We ran DFT-PBEsol on Hf2Mn2N [Cmmm] (remark: without LO-TO splitting) and found that its top optical phonon is 664 cm-1. When C₁₇H₁₃F₃O₅S [P1̄] (at p = 1 GPa) is calculated with HSE06+D3(BJ) (remark: without LO-TO splitting), the top optical phonon is 3276 cm-1. When C₂₈H₁₆N₂ [C2/c] (at p = 6 GPa) is calculated with PET-MAD-S 1.6+D3(BJ) (machine-learned potential) (remark: without LO-TO splitting), the top optical phonon is 3258 cm-1. When C₄H₁₁NO₂Te [Pmn2₁] (at p = 1.5 GPa) is calculated with PET-OMAD-S+D3(BJ) (machine-learned potential) (remark: without LO-TO splitting), the top optical phonon is 3104 cm-1.